Calculated properties

At the PBEsol+D3 level, the (11-20) surface of rhombohedral Cs4RbCuSb2 [R-3m, #166] (slab thickness = 12.7 Å) shows an electron affinity χ of 0.84 eV.